DFT results

## MnPSe3 (R-3)
vdW-DF2 results
remark: in its own antiferromagnetic order
magnetic moment: 0.00 Bohr magnetons per atom

## C15 ZrV2 (Fd-3m)
DFT-r2SCAN results
remark: in its own antiferromagnetic order
magnetic moment: 0.00 Bohr magnetons per atom

## beta-MnS (F-43m)
BLYP results
remark: in its own antiferromagnetic order
magnetic moment: 0.00 Bohr magnetons per atom

## trichromium silicide (Pm3̄n)
r²SCAN+D4 results
remark: in its own antiferromagnetic order
magnetic moment: 0.00 Bohr magnetons per atom

## huntite-type gadolinium iron borate
RPBE results
remark: in its own antiferromagnetic order
magnetic moment: 0.00 Bohr magnetons per atom

## YbPO4 (I41/amd)
optB88-vdW results
magnetic moment: 0.17 Bohr magnetons per atom

## cubic perovskite potassium manganese fluoride (Pm3̄m)
B3LYP results
remark: in its own antiferromagnetic order
magnetic moment: 0.00 Bohr magnetons per atom

## NiCO3 (R-3c)
HSEsol results
remark: in its own antiferromagnetic order
magnetic moment: 0.00 Bohr magnetons per atom

## B2 RuGa
vdW-DF3-opt2 results
magnetic moment: 0.00 Bohr magnetons per atom

## DyFeO₃ orthoferrite
r²SCAN+U results
remark: in its own antiferromagnetic order; 4f moments left out
magnetic moment: 0.00 Bohr magnetons per atom

## titanium silicon carbide MAX phase
r²SCAN0 results
magnetic moment: 0.07 Bohr magnetons per atom

## cubic vanadium nitride
r²SCAN0 results
remark: in its own antiferromagnetic order
magnetic moment: 0.00 Bohr magnetons per atom